Calculated properties

Cr3GeN [Cmcm] by DFT-r2SCAN -> electronic DOS at the Fermi energy 0.61 per eV per atom
SrSb3Te6 [P21/m] by r2SCAN+rVV10 -> electronic DOS at the Fermi energy 0.36 per eV per atom
BiSb (bismuth antimonide) [Imm2, no. 44] by r2SCAN+rVV10 -> electronic DOS at the Fermi energy 0.029 per eV per atom
Ta4ZnC2As [P-6m2] by DFT-r2SCAN -> electronic DOS at the Fermi energy 0.35 per eV per atom
U₃Pd₂₀Si₆ [Fm3̄m, no. 225] by DFT-r2SCAN -> electronic DOS at the Fermi energy 0.37 per eV per atom
Ni5Si3 [I4cm] by DFT-r2SCAN -> electronic DOS at the Fermi energy 0.28 per eV per atom
YZr2Zn2 [Cmcm] by DFT-r2SCAN -> electronic DOS at the Fermi energy 0.69 per eV per atom
Sc₆AuAl₃ [P2₁/m, no. 11] by DFT-r2SCAN -> electronic DOS at the Fermi energy 0.65 per eV per atom
SrNi₂Rh₃ [P6/mmm, no. 191] by DFT-r2SCAN -> electronic DOS at the Fermi energy 1.03 per eV per atom
ZrTe₂ (zirconium ditelluride) [R3̄m, no. 166] by r2SCAN+rVV10 -> electronic DOS at the Fermi energy 0.19 per eV per atom
Mg₂AgAu₄In [R3̄m, no. 166] by DFT-r2SCAN -> electronic DOS at the Fermi energy 0.25 per eV per atom
Mg₂RuSi [P6₃/mmc, no. 194] by DFT-r2SCAN -> electronic DOS at the Fermi energy 0.60 per eV per atom